Calculated properties

We ran HSE06 on orthorhombic CdCu2SiTe4 (Fmm2) and found that its lattice parameter a is 8.712 Å, its b-axis length is 8.716 Å, its length of lattice vector c is 11.90 Å, its ρ is 5.719 g/cm3 and its average distance from each atom to its closest neighbor is 2.590 Å. In the lab, CdCu2SiTe4 (stannite, I-42m) shows a density of 5.86 g/cm³ (300 K, X-ray). When rhombohedral Ca6Ba (R-3) is calculated with r2SCAN, the ΔHf is 0.03 eV atom⁻¹.